DFT results

| formula | symmetry | theory | result |
|---|---|---|---|
| Ba2YNbO6 | Fm-3m | DFT (r2SCAN) | electron density-of-states effective mass 5.3 m_e; conduction band effective density of states N$_c$ at 300 K 3.1e+20 cm⁻³; E$_{CB2}$ − E$_{CB1}$ 0.00 eV; effective mass of holes 2.2 m_e; valence band DOS mass 7.2 m_e; N$_V$ (300 K) 4.8e+20 cm⁻³ |
| NaNdFeWO6 | P21 | r2SCAN+U shifted to the HSE06 gap | refractive index n$_c$ at 589 nm 2.19; index of refraction along a at a wavelength of 589 nm 2.34; n$_b$(589 nm) 2.37 |